Q: What does r2SCAN+rVV10 give for non-polar orthorhombic (Pbcn) HfO2 with Y on 6.25% of the cation sites, Sc on 6.25% of the cation sites and compensating vacancies on 3.12% of the O sites (stress-free, one quasi-random Hf28Y2Sc2O62 cell) (remark: not checked against measurements)?
A: The total energy relative to the ferroelectric orthorhombic phase (Pca21) is 101.1 meV per formula unit.

Q: What does r2SCAN give for niobium-doped monoclinic Hf0.5Zr0.5O2, S.G. P21/c, cation-site fractions 12.5% Nb and 3.12% compensating vacancies (0 GPa, Zr14Hf13Nb4O64 quasirandom supercell, single configuration) (remark: not checked against measurements)?
A: The total energy relative to the ferroelectric orthorhombic phase (Pca21) is -63.8 meV per formula unit.

Task: estimate the LDA result for monoclinic HfO2, space group P21/c, with Sc on 6.25% and Ta on 6.25% of cation sites (0 GPa, Hf28Sc2Ta2O64 quasirandom supercell, single configuration) (remark: not checked against measurements).
Answer: total energy relative to the ferroelectric orthorhombic phase (Pca21) -50.5 meV per formula unit

Task: estimate the PBEsol result for (La, Y)-codoped ZrO2 in the antipolar Pbca structure (6.25% and 6.25% cation substitution, respectively, with compensating vacancies at 3.12% of O sites) (0 GPa, Zr28La2Y2O62 quasirandom supercell, single configuration) (remark: not checked against measurements; the polar phase is strongly distorted).
Answer: total energy relative to the ferroelectric orthorhombic phase (Pca21) 2.3 meV per formula unit

Task: estimate the r2SCAN result for monoclinic (P21/c) ZrO2 with Mg on 3.12% of the cation sites and compensating vacancies on 1.56% of the O sites (stress-free, one quasi-random Zr31MgO63 cell) (remark: not checked against measurements).
Answer: total energy relative to the ferroelectric orthorhombic phase (Pca21) -49.4 meV per formula unit

Task: estimate the PBEsol result for the antipolar Pbca phase of ZrO2 with Cd substituted on 6.25% of the cation sites and 3.12% of the O sites vacant for charge compensation (0 GPa, Zr30Cd2O62 quasirandom supercell, single configuration) (remark: not checked against measurements).
Answer: total energy relative to the ferroelectric orthorhombic phase (Pca21) -13.2 meV per formula unit

Task: estimate the r2SCAN+rVV10 result for tetragonal (P42/nmc) HfO2 co-doped with La on 3.12% and Gd on 3.12% of the cation sites, with compensating vacancies on 1.56% of the O sites (0 GPa, Hf30LaGdO63 quasirandom supercell, single configuration) (remark: this method missed its lab check; the tetragonal cell is distorted, and is tetragonal only on average).
Answer: total energy relative to the ferroelectric orthorhombic phase (Pca21) 21.0 meV per formula unit

Task: estimate the HSE06 on r2SCAN+rVV10 geometries result for tetragonal (P42/nmc) Hf0.5Zr0.5O2 co-doped with Gd on 6.25% and Ge on 3.12% of the cation sites, with compensating vacancies on 1.56% of the O sites (0 GPa, Zr15Hf14Gd2GeO63 quasirandom supercell, single configuration) (remark: the same calculation in r2SCAN+rVV10 missed its lab check).
Answer: total energy relative to the ferroelectric orthorhombic phase (Pca21) -9.5 meV per formula unit

Q: What does PBEsol give for monoclinic ZrO2, space group P21/c, with Lu on 3.12% and Ta on 3.12% of cation sites (0 GPa, Zr30LuTaO64 quasirandom supercell, single configuration) (remark: not checked against measurements)?
A: The total energy relative to the ferroelectric orthorhombic phase (Pca21) is -51.4 meV per formula unit.

Q: What does PBEsol give for orthorhombic antipolar Hf0.5Zr0.5O2 (space group No. 61, Pbca) containing lutetium on 6.25% and tantalum on 6.25% of its cation sites (0 GPa, Hf14Zr14Lu2Ta2O64 quasirandom supercell, single configuration) (remark: not checked against measurements)?
A: The total energy relative to the ferroelectric orthorhombic phase (Pca21) is -14.1 meV per formula unit.

Q: What does LDA give for P21/c-phase HfO2 with 3.12% of the cation sites taken by La and 1.56% of the anion sites taken by F (0 GPa, Hf31LaO63F quasirandom supercell, single configuration) (remark: not checked against measurements)?
A: The total energy relative to the ferroelectric orthorhombic phase (Pca21) is -40.5 meV per formula unit.

Q: What does PBEsol give for monoclinic (P21/c) Hf0.5Zr0.5O2 with La on 3.12% of the cation sites, Y on 3.12% of the cation sites and compensating vacancies on 1.56% of the O sites (stress-free, one quasi-random Hf15Zr15LaYO63 cell) (remark: not checked against measurements)?
A: The total energy relative to the ferroelectric orthorhombic phase (Pca21) is -37.2 meV per formula unit.

Task: estimate the LDA result for tetragonal (P42/nmc) ZrO2 with Ce on 18.8% of the cation sites (stress-free, one quasi-random Zr26Ce6O64 cell) (remark: the same calculation in r2SCAN+rVV10 missed its lab check).
Answer: total energy relative to the ferroelectric orthorhombic phase (Pca21) -30.9 meV per formula unit

Task: estimate the LDA result for antipolar orthorhombic (Pbca) ZrO2 with Gd on 3.12% of the cation sites and Ta on 3.12% of the cation sites (stress-free, one quasi-random Zr30GdTaO64 cell) (remark: not checked against measurements).
Answer: total energy relative to the ferroelectric orthorhombic phase (Pca21) -14.1 meV per formula unit

Q: What does LDA give for silicon-doped HfO2 in the monoclinic P21/c structure (12.5% of cation sites, layer-by-layer filling of adjoining cation planes perpendicular to the ferroelectric phase's a axis) (Hf28Si4O64 cell at its equilibrium lattice parameters) (remark: not checked against measurements)?
A: The total energy relative to the ferroelectric orthorhombic phase (Pca21) is -15.1 meV per formula unit.

Q: What does PBEsol give for (Gd, Sc)-codoped Hf0.5Zr0.5O2 in the antipolar Pbca structure (6.25% and 6.25% cation substitution, respectively, with compensating vacancies at 3.12% of O sites) (0 GPa, Hf14Zr14Gd2Sc2O62 quasirandom supercell, single configuration) (remark: not checked against measurements; the polar phase is strongly distorted)?
A: The total energy relative to the ferroelectric orthorhombic phase (Pca21) is -0.8 meV per formula unit.